Computed values

DFT-PBE run on InAg in P4/mmm, fixed CuIn cell finished: density of states within about 0.2 eV of the Fermi level = 0.327 states/eV per atom, mean Fermi velocity = 11.67 10⁵ m/s
WC run on InCa3 in Fm-3m, ε_biax = -2% in the (001) plane finished: density of states within about 0.2 eV of the Fermi level = 0.680 states/eV per atom, mean Fermi velocity = 4.043 10⁵ m/s, energy relative to the unstrained cell = 2.384 meV/atom, mean in-plane stress, positive in tension = -0.565 GPa
DFT (r2SCAN) run on δ-NbN finished: density of states within about 0.2 eV of the Fermi level = 0.474 states/eV per atom, mean Fermi velocity = 8.501 10⁵ m/s, energy relative to the WC type structure = 227.2 meV/atom
DFT (LDA) run on FeS in P6_3/mmc finished: density of states within about 0.2 eV of the Fermi level = 1.080 states/eV per atom, mean Fermi velocity = 2.490 10⁵ m/s
DFT-PBEsol run on CsCl-type RuSi finished: density of states within about 0.2 eV of the Fermi level = 0.128 states/eV per atom
rev-vdW-DF2 run on Nb2TaZrN4 in P-6m2 finished: density of states within about 0.2 eV of the Fermi level = 0.226 states/eV per atom
r²SCAN+rVV10 run on Ru in Fm-3m finished: density of states within about 0.2 eV of the Fermi level = 1.028 states/eV per atom, energy relative to the hcp structure = 134.3 meV/atom
DFT (LDA) run on Si2CGe in P3m1 finished: density of states within about 0.2 eV of the Fermi level = 0.162 states/eV per atom, mean Fermi velocity = 4.660 10⁵ m/s
DFT-PBEsol run on TaNbN in Cm finished: density of states within about 0.2 eV of the Fermi level = 0.372 states/eV per atom
revPBE run on Sn2Au in I4/mmm, ε_biax = -2.4% in the (001) plane (remark: doubtful: the k-mesh, or the interpolation on it, may be too coarse) finished: density of states within about 0.2 eV of the Fermi level = 0.345 states/eV per atom, mean Fermi velocity = 9.684 10⁵ m/s
DFT (r2SCAN) run on RuCoSi2 in P4/mmm finished: density of states within about 0.2 eV of the Fermi level = 0.410 states/eV per atom, mean Fermi velocity = 4.113 10⁵ m/s
WC run on AlGa3N2P2 in Cm, shear strain of +0.75% between the [010] and [100] directions finished: density of states within about 0.2 eV of the Fermi level = 0.087 states/eV per atom, energy relative to the unstrained cell = 0.123 meV/atom, shear stress = 0.334 GPa
WC run on NbTa2CN2 in Pm, fixed Ta2VCN2 cell finished: density of states within about 0.2 eV of the Fermi level = 0.221 states/eV per atom
revPBE run on NiPtCoFe in Pmmm, shear strain of +1.8% between the [001] and [010] directions finished: density of states within about 0.2 eV of the Fermi level = 0.747 states/eV per atom, spin polarisation near the Fermi level = -56.96 %, largest spin moment on one atom = 3.015 μB, energy relative to the unstrained cell = 1.544 meV/atom, shear stress = 2.058 GPa
rev-vdW-DF2 run on ZrTe2 in P-3m1, ε_biax = +3% in the (0001) plane finished: density of states within about 0.2 eV of the Fermi level = 0.288 states/eV per atom, mean Fermi velocity = 4.378 10⁵ m/s
WC run on BiGa in Pm-3m finished: density of states within about 0.2 eV of the Fermi level = 0.559 states/eV per atom
PBE+rVV10L run on C15 Laves phase Pd2Ba in Fd-3m, ε_biax = +0.8% in the (001) plane (remark: doubtful) finished: density of states within about 0.2 eV of the Fermi level = 0.227 states/eV per atom
DFT-PBE run on ReSnSe4 in P-3m1 finished: density of states within about 0.2 eV of the Fermi level = 0.445 states/eV per atom, spin polarisation near the Fermi level = 57.64 %, largest spin moment on one atom = 0.837 μB
revPBE run on MnCoSr2O5 in P4/mmm, ε_[001] = -1.2%, uniaxial finished: density of states within about 0.2 eV of the Fermi level = 0.654 states/eV per atom, spin polarisation near the Fermi level = -69.83 %, largest spin moment on one atom = 3.179 μB, energy relative to the unstrained cell = 1.142 meV/atom, uniaxial stress, positive in tension = -2.489 GPa
DFT-PBEsol run on Ni2Co2GeSi3 in Pm, ε_biax = +3% in the (001) plane finished: density of states within about 0.2 eV of the Fermi level = 0.396 states/eV per atom
revPBE run on WTe2, isolated sheet, biaxial in-plane strain ε = +1.5% finished: density of states within about 0.2 eV of the Fermi level = 0.142 states/eV per atom, energy relative to the unstrained cell = 5.912 meV/atom, mean in-plane stress, positive in tension = 1.706 N/m
DFT (LDA) run on Cu2Rb2Cl3Br3 in Cm finished: density of states within about 0.2 eV of the Fermi level = 0.657 states/eV per atom
optB86b-vdW run on SrSn2Si2 in P-3m1, on the lattice of SrAl2Si2 finished: density of states within about 0.2 eV of the Fermi level = 0.457 states/eV per atom
DFT-PBE run on NbTiHf2N4 in Cmmm, ε_biax = +0.5% in the (001) plane finished: density of states within about 0.2 eV of the Fermi level = 0.405 states/eV per atom
DFT (r2SCAN) run on B2 YRh in Pm-3m, at 4 GPa (remark: doubtful) finished: density of states within about 0.2 eV of the Fermi level = 0.481 states/eV per atom, mean Fermi velocity = 5.324 10⁵ m/s
DFT (LDA) run on YNaAsBr in P4/mmm, under biaxial strain of -3% in the (001) plane, other dimensions fixed (remark: doubtful) finished: density of states within about 0.2 eV of the Fermi level = 0.040 states/eV per atom
DFT (LDA) run on Hf3ZrSi4 in Pmm2 finished: density of states within about 0.2 eV of the Fermi level = 0.422 states/eV per atom
WC run on Zn2FeLa in P4/mmm (remark: not the ground state; doubtful) finished: density of states within about 0.2 eV of the Fermi level = 1.155 states/eV per atom
DFT-PBEsol run on TiSnN2 in R-3m, pressurized to 10 GPa finished: density of states within about 0.2 eV of the Fermi level = 0.173 states/eV per atom, mean Fermi velocity = 2.766 10⁵ m/s
DFT (LDA) run on CoMo2 in Fm-3m, pressurized to 6 GPa finished: density of states within about 0.2 eV of the Fermi level = 1.185 states/eV per atom
LDA+SOC run on PbNa in P4/mmm finished: density of states within about 0.2 eV of the Fermi level = 0.482 states/eV per atom
LAK run on Zr2NbS6 in P-3m1, pressurized to 3 GPa finished: density of states within about 0.2 eV of the Fermi level = 0.297 states/eV per atom